Simulation summary

crystal, space group, case, functional, remark, result
In3Ga4AlSb8, "Cm, no. 8", "neutral aluminum-on-gallium antisite (Al_{Ga}) (site 3 of 4), supercell size: 48 atoms", DFT-r2SCAN, -, mean outward shift of the defect site's first shell of neighbours 0.010 Å; largest shift of a host atom 0.011 Å
MgLa3Al2, "P-3m1, no. 164", "neutral aluminum vacancy (V_{Al}) (site 3 of 3), supercell size: 48 atoms", DFT-r2SCAN, -, mean outward shift of the defect site's first shell of neighbours -0.001 Å; largest shift of a host atom 0.196 Å
Ta5Rh, "Cmmm, no. 65", "neutral tantalum vacancy (V_{Ta}) (next to 8 Ta), supercell size: 36 atoms", DFT-r2SCAN, -, mean outward shift of the defect site's first shell of neighbours -0.104 Å; largest shift of a host atom 0.117 Å
In3GaAl3P7, "Cm, no. 8", "neutral phosphorus vacancy (V_{P}) (site 1 of 7), supercell size: 42 atoms", DFT-r2SCAN, -, mean outward shift of the defect site's first shell of neighbours -0.166 Å; largest shift of a host atom 0.757 Å
Y5Ru4Ga, "P4/mmm, no. 123", "neutral yttrium vacancy (V_{Y}) (13-fold site), supercell size: 40 atoms", DFT-r2SCAN, -, mean outward shift of the defect site's first shell of neighbours -0.244 Å; largest shift of a host atom 0.671 Å
In3Al3P4As2, P3m1, "neutral In vacancy (site 1 of 3), 36-atom cell", DFT-r2SCAN, -, mean outward shift of the defect site's first shell of neighbours -0.263 Å; largest shift of a host atom 0.265 Å
BaMg3Ga2, "P-1, no. 2", "neutral barium vacancy (V_{Ba}), supercell size: 36 atoms", DFT-r2SCAN, -, mean outward shift of the defect site's first shell of neighbours 0.003 Å; largest shift of a host atom 0.204 Å
Mg5In6Al, "Immm, no. 71", "neutral magnesium-on-indium antisite (Mg_{In}) (next to 1 Al, 4 In and 7 Mg), supercell size: 36 atoms", DFT-r2SCAN, -, mean outward shift of the defect site's first shell of neighbours -0.016 Å; largest shift of a host atom 0.108 Å
HfTi2GeO8, "Pm, no. 6", "neutral oxygen vacancy (V_{O}) (site 7 of 8), supercell size: 24 atoms", DFT-HSE06, -, mean outward shift of the defect site's first shell of neighbours -0.061 Å; largest shift of a host atom 0.258 Å
NiZn6, Cmcm, "neutral Zn vacancy (next to 2 Ni and 7 Zn), 28-atom cell", DFT-r2SCAN, -, mean outward shift of the defect site's first shell of neighbours -0.035 Å; largest shift of a host atom 0.105 Å
BeP2, "P21/c, no. 14", "neutral beryllium-on-phosphorus antisite (Be_{P}) (site 2 of 4), supercell size: 24 atoms", DFT-r2SCAN, -, mean outward shift of the defect site's first shell of neighbours 0.144 Å; largest shift of a host atom 0.381 Å
LaBrI2, "P21/m, no. 11", "neutral lanthanum vacancy (V_{La}), supercell size: 32 atoms", DFT-r2SCAN, -, mean outward shift of the defect site's first shell of neighbours 0.021 Å; largest shift of a host atom 0.270 Å
cubic quadruple perovskite Mn7CdO12, -, "neutral oxygen vacancy (V_{O}), supercell size: 40 atoms", DFT-r2SCAN, -, mean outward shift of the defect site's first shell of neighbours -0.035 Å; largest shift of a host atom 0.201 Å
Cr2TiZr2N5, "R3m, no. 160", "neutral zirconium vacancy (V_{Zr}) (site 1 of 2), supercell size: 40 atoms", DFT-PBEsol, not the ground state, mean outward shift of the defect site's first shell of neighbours 0.053 Å; largest shift of a host atom 0.065 Å
In4Al3P2As5, "P1, no. 1", "neutral phosphorus vacancy (V_{P}) (next to 3 Al and 1 In), supercell size: 28 atoms", DFT-r2SCAN, -, mean outward shift of the defect site's first shell of neighbours -0.108 Å; largest shift of a host atom 0.877 Å
Zr3Au2Al, "I41/amd, no. 141", "neutral zirconium-on-aluminum antisite (Zr_{Al}), supercell size: 48 atoms", DFT-r2SCAN, -, mean outward shift of the defect site's first shell of neighbours 0.105 Å; largest shift of a host atom 0.111 Å
MnFeBr4, "R-3m, no. 166", "neutral iron vacancy (V_{Fe}), supercell size: 24 atoms", r²SCAN+rVV10, -, mean outward shift of the defect site's first shell of neighbours 0.048 Å; largest shift of a host atom 0.112 Å
ordered Sn0.4375Si0.0625Ge0.5, "P1, no. 1", "neutral germanium vacancy (V_{Ge}) (site 6 of 8), supercell size: 32 atoms", DFT-r2SCAN, -, mean outward shift of the defect site's first shell of neighbours -0.304 Å; largest shift of a host atom 0.675 Å
Co2Pt6Ni, Fmmm, "neutral Ni-on-Co antisite, 27-atom cell", DFT-r2SCAN, -, mean outward shift of the defect site's first shell of neighbours 0.009 Å; largest shift of a host atom 0.040 Å
Mn4GeS8, "R-3m, no. 166", "neutral sulfur vacancy (V_{S}) (3-fold site), supercell size: 26 atoms", DFT-r2SCAN, -, mean outward shift of the defect site's first shell of neighbours 0.213 Å; largest shift of a host atom 0.377 Å
La2Pd3Ga4Sn, "P-4m2, no. 115", "neutral lanthanum-on-gallium antisite (La_{Ga}) (site 3 of 3), supercell size: 30 atoms", DFT-r2SCAN, -, mean outward shift of the defect site's first shell of neighbours 0.167 Å; largest shift of a host atom 0.611 Å
Y2Pd5Si2, "P4/mmm, no. 123", "neutral yttrium vacancy (V_{Y}) (12-fold site), supercell size: 36 atoms", DFT-r2SCAN, -, mean outward shift of the defect site's first shell of neighbours -0.051 Å; largest shift of a host atom 0.056 Å
Sr6Mg2N, Fm-3m, "neutral Sr vacancy, 36-atom cell", DFT-r2SCAN, -, mean outward shift of the defect site's first shell of neighbours 0.227 Å; largest shift of a host atom 0.274 Å
HfV6P4, "P-6m2, no. 187", "neutral vanadium-on-phosphorus antisite (9-fold site), supercell size: 33 atoms", DFT-r2SCAN, -, mean outward shift of the defect site's first shell of neighbours 0.064 Å; largest shift of a host atom 0.111 Å
Pd3Ni, "P4/mmm, no. 123", "neutral palladium vacancy (V_{Pd}) (next to 4 Ni and 8 Pd), supercell size: 32 atoms", DFT-r2SCAN, -, mean outward shift of the defect site's first shell of neighbours -0.050 Å; largest shift of a host atom 0.064 Å
Hf3Ti2S2Se8, "P3m1, no. 156", "neutral titanium vacancy (V_{Ti}) (next to 6 Se), supercell size: 45 atoms", r²SCAN+D3(BJ), -, mean outward shift of the defect site's first shell of neighbours -0.183 Å; largest shift of a host atom 0.741 Å
ZrNbSb, "I4/mmm, no. 139", "neutral zirconium-on-niobium antisite (Zr_{Nb}), supercell size: 30 atoms", DFT-r2SCAN, -, mean outward shift of the defect site's first shell of neighbours 0.047 Å; largest shift of a host atom 0.096 Å
BaRu2Ge2, "Fddd, no. 70", "neutral germanium vacancy (V_{Ge}), supercell size: 30 atoms", DFT-r2SCAN, -, mean outward shift of the defect site's first shell of neighbours -0.163 Å; largest shift of a host atom 0.214 Å
Ba2AuZn3, Fmmm, "neutral Ba vacancy (next to 4 Au and 8 Zn), 36-atom cell", DFT-r2SCAN, -, mean outward shift of the defect site's first shell of neighbours -0.028 Å; largest shift of a host atom 0.077 Å
SrPd3CuB, "P6/mmm, no. 191", "neutral copper vacancy (V_{Cu}), supercell size: 36 atoms", DFT-r2SCAN, -, mean outward shift of the defect site's first shell of neighbours 0.010 Å; largest shift of a host atom 0.149 Å
HgZn5Te6, P-4m2, "neutral Zn vacancy (site 2 of 3), 24-atom cell", DFT-r2SCAN, -, mean outward shift of the defect site's first shell of neighbours -0.081 Å; largest shift of a host atom 0.127 Å
Ta15Ru, Pm-3m, "neutral Ta vacancy (site 4 of 4), 32-atom cell", DFT-r2SCAN, doubtful: the result may have an error that comes from the set-up or the analysis, mean outward shift of the defect site's first shell of neighbours -0.044 Å